Calculated properties

formula  space group  system  theory  d_min(Br-Co) [Å]
Co  Fm-3m, No. 225  Br(i), FM, other low-energy site, Br-for-Co kick-out, Br bonded to 9 Co, Co sublattice locally displaced, 0.48 Å from the nearest undistorted Co site  RPBE  2.26